Task: estimate the DFT (r2SCAN) result for NaScF4 (sodium scandium tetrafluoride) (space group P3).
Answer: density 3.79 g/cm³ and cohesive energy 5.25 eV/atom